According to r2SCAN, Al4P2AsSb (space group Pmm2, No. 25) has an effective mass of electrons of 0.28 m0.

According to PBE, ScAlO3 (scandium orthoaluminate) (space group R3c, No. 161) (+3.6% uniaxial strain along [11-20]) has a directional harmonic mean hole mass ⟨1/mh*⟩⁻¹ of 1.043 m0, an E_strained − E_unstrained of 10.76 meV atom⁻¹ and a uniaxial stress (tension positive) of 9.833 GPa.

According to PBEsol, C15 MgZn2 has a length of lattice vector a of 7.255 Å, a volumetric mass density of 5.395 g/cm3 and a mean NN distance of 2.713 Å. In experiments on MgZn2 (η', distorted Ni2In (B8_2) type, P21/m), the density is 4.34 g/cm³ (density from lattice constants, precipitate in Al-Zn-Mg alloy, electron diffraction).

At the vdW-DF-cx level, InGa2AlTe4 (space group P3m1, No. 156) (remark: doubtful: the gap is so narrow that the bands may be inverted) shows an effective mass of electrons of 0.28 m0.